* SnSiO4 (space group Cmmm), -1% uniaxial strain along [001]: DFT (PBEsol) V/N 10 A^3/atom
* AlInScN$_{3}$ (space group I4mm): DFT (PBEsol) V/N 11 A^3/atom